Computed values

tetragonal Sn₂TiO₄ in P4₂/mbc, tetragonal was studied in r2SCAN+rVV10, where its DOS effective mass of electrons mde equals 1.93 m_0, its density of states effective mass of holes mdh equals 2.77 m_0, its smallest splitting between the lowest and next conduction bands near the conduction band minimum equals 0.03 eV, its smallest principal value of the conduction-band effective mass tensor equals 1.06 m_0, its heaviest principal electron mass equals 3.73 m_0 and its absolute CBM offset between spin channels equals 0.00 eV.
monoclinic Cs₄P₂Se₉ in C2/c, monoclinic was studied in r2SCAN+rVV10, where its maximum directional lattice thermal conductivity at room temperature from the Boltzmann transport equation with r2SCAN equals 0.40 W/m·K.
ZrRhCu in Cmcm (wavelength: 633, thickness: 10) was studied in PBEsol, for the best-conducting or the mean polarisation (remark: above a zero of ε1 at 1.28 eV that is too damped to count), where its lowest plasmon energy for the most conductive or the average polarisation equals 14.14 eV.
monoclinic SnBa₆O₂ in C2/m, monoclinic was studied in r2SCAN+rVV10 (remark: the magnetic order is undecided), where its magnetization M equals 0.2 μ_B/atom.
In4(P2S6)3 in P21/c (temperature: 900, bands: hse06, doping: 19) was studied in Boltzmann transport at a constant relaxation time (r2SCAN's bands fitted to HSE06's, with spin-orbit coupling), where its CRTA Seebeck coefficient α at 900 K for 10¹⁹ cm⁻³ electron doping equals -368 uV/K, its conductivity mass of electrons (n = 10¹⁹ cm⁻³, T = 900 K) equals 0.82 m_0, its n-type complexity factor Nv*K* at 900 K and n = 10¹⁹ cm⁻³ equals 0.6, its (S²σ)_max for electron doping (CRTA, τ = 10 fs, T = 900 K) equals 10.7 μW/(cm K²), its peak thermoelectric power factor (PF) for electrons along the most favorable axis at 900 K with a constant relaxation time of 10 fs equals 19.5 μW/(cm K²) and its best-to-worst-axis S²σ ratio at 900 K, at the electron concentration that maximises the best-axis S²σ equals 4.5.
cubic NiCoZr₂ in Fm3̄m, cubic was studied in r²SCAN, where its ΔHf equals -0.3 eV per atom.
Within r2SCANh, rhombohedral YInB₂O₆ in R3̄, rhombohedral is found to have a magnetization M of 0.0 μ_B/atom.
Within r2SCAN+rVV10, the (11̄0) face of triclinic Cd₂Na₁₃ in P1̄, triclinic is found to have a work function of 2.7 eV.
orthorhombic HgCrO₄ (mercuric chromate) in Cmcm, orthorhombic was studied in r²SCAN, where its ΔHf equals -1.3 eV per atom.
Within the Boltzmann equation for a metal (on r2SCAN's electron-phonon coupling, with PBEsol's spin-orbit correction), Zr2PtSi2 in C2/m (spin-orbit: if heavy) is found to have a resistivity due to electron-phonon scattering at room temperature of 75.13 μΩ cm, a r2SCAN electron-phonon resistivity at room temperature in the lowest-resistivity direction, including any SOC correction of 61.40 μΩ cm, a resistivity anisotropy ρ_max/ρ_min (r2SCAN, with any spin-orbit correction) of 1.42, a r2SCAN electron mean free path at room temperature, including any spin-orbit correction of 3.5 nm, a r2SCAN Drude scattering time τ of electrons at room temperature, including any SOC correction of 8.6 fs and a ρ(300 K) for 8 nm × 8 nm wire (r2SCAN, SOC-corrected where applicable) of 92.2 μΩ cm.
Within r2SCAN+rVV10, rhombohedral InRb in R3̄m, rhombohedral is found to have a cell volume per atom of 52 Å³/atom.
rhombohedral antimony telluride was studied in vdW-DF-cx, where its magnetization M equals 0.0 μ_B/atom.
Within HSE, cubic BiCa₃P in Pm3̄m, cubic is found to have a magnetization M of 0.0 μ_B/atom.
Within DD-RSH-CAM with spin-orbit coupling, hexagonal GaScO₃ in P6₃cm, hexagonal is found to have a calculated smallest vertical gap relative to the band gap Eg, both from DD-RSH-CAM of 0.15 eV.
Within r²SCAN, orthorhombic Au₂Mg₅Ba in Immm, orthorhombic is found to have a bandwidth of hyperbolic dispersion of 0.00 eV, a CIELAB chroma C*ab of 3.5, a CIE L* of 88, an a* value of -1, a b* value of 3 and a lowest of the three principal plasma energies of 4.44 eV.
RhBO3 in R-3c was studied in r²SCAN, where its ΔHf equals -1.8 eV per atom.
Within r2SCAN+rVV10, Tm5S7 in C2/m is found to have a cell volume per atom of 21 Å³/atom.
chalcopyrite-type zinc silicon phosphide was studied in PBEsol, with HSE06's band energies, where its μW for holes equals 130 cm²/Vs and its in-plane hole mobility (ab plane of a tetragonal, trigonal or hexagonal crystal) equals 340 cm²/Vs.
Within HSE, ilmenite-type zinc metagermanate in R3̄, rhombohedral is found to have a calculated minimum direct band gap of 4.33 eV and a calculated band gap in the presence of spin-orbit coupling of 4.14 eV.
hexagonal InZnEr in P6₃/mmc, hexagonal was studied in r²SCAN, where its theoretical density equals 8.79 g cm⁻³, its signed distance to the hull of all other phases (positive above) equals 53 meV atom⁻¹ and its N(EF) equals 0.59 per eV per atom.
orthorhombic RbGe₃As₃ in Pnma, orthorhombic was studied in HSE, where its calculated minimum direct band gap equals 1.52 eV.
monoclinic Ga₃PdSc₃ in C2/m, monoclinic was studied in r²SCAN, where its bandwidth of hyperbolic dispersion equals 0.00 eV, its CIELAB chroma C*ab equals 8, its CIE L* equals 76, its a* value equals 0.00, its b* value equals 8 and its lowest of the three principal plasma energies equals 1.82 eV.
Within r²SCAN, the (111) surface of AuCu3-type YTl3 in Pm-3m is found to have a work function of 3.8 eV.
hexagonal Ta₆Sr₃Si₄O₂₆ in P6̄2m, hexagonal (temperature: 300) was studied in Boltzmann equation in the hybrid HSE06, where its direction-averaged lattice thermal conductivity κ_lat at room temperature from the HSE06 phonon BTE equals 1.39 W/m·K, its lowest directional lattice thermal conductivity at room temperature from the Boltzmann transport equation with HSE06 equals 1.05 W/m·K, its max-to-min anisotropy ratio of the phonon thermal conductivity at room temperature from HSE06 BTE calculations equals 1.96, its phonon ⟨Γ/ω⟩ at room temperature (HSE06, BTE) equals 7.44 % and its fractional contribution of the wave-like channel to κph at room temperature (BTE, HSE06 force constants) equals 56.36 %.